When Mn3V2Sr5O15 in P1 is calculated with PBE+U, the energy of formation is -2.64 eV per atom.
When SnGeSi14 in P-42m (-4.5% uniaxial strain along [100], other dimensions held) is calculated with GFN1-xTB (tight binding), the energy relative to the unstrained cell is 18.67 meV/atom and the uniaxial stress, positive in tension is -6.033 GPa.
When BiSrO2I in Cmcm (-0.5% uniaxial strain along [100]) is calculated with DFT (PBEsol), the mean electron mass is 0.53 electron masses.
When SnSi6Ge7 in R3 (-0.8% biaxial strain in the (0001) plane) is calculated with PET-OMat-S (machine-learned potential), the energy relative to the unstrained cell is 1.554 meV/atom and the mean in-plane stress, positive in tension is -1.364 GPa.